First-principles data

1. epsilon-Ti2N (100) surface, 12.4 Å film: RPBE computed band gap 0.0 eV
2. PtNiGe2 (Pmn21), (100) surface, 5.4 Å film: DFT-PBEsol near-Fermi-level density of states (DOS, window half-width ≈ 0.2 eV) 0.541 states/eV per atom
3. In5Sb3 (#139): PET-OMAD-S (machine-learned potential) bulk modulus B0 47 GPa
4. CrO3 (#40), neutral O-site vacancy (V_O) (site 1 of 3), 32-atom cell: DFT (LDA) computed max. energy gap near EF 1.026 eV, computed energy of the lowest unoccupied state relative to the highest occupied state 0.062 eV; vs measured: undoped CrO3 (Ama2): optical gap 2.0 eV
5. SnSSe (#156), 2D sheet, 3 layers: revTPSS (remark: doubtful) ionization potential 6.0 eV
6. Cu3CaSrO5 (#44): RPBE (remark: doubtful: the cell and its end members may not have kept one structure) enthalpy of mixing ΔH_mix from the Immm end members Sr2Cu3O5 and Ca2Cu3O5 7.442 meV atom⁻¹
7. Ge4SOSeTe (#6): DFT-PBEsol computed band gap 0.5 eV
8. TiZrFe2Bi2Pb2O12 (#5): HSEsol (remark: not the ground state) largest on-site spin moment 4.134 Bohr magnetons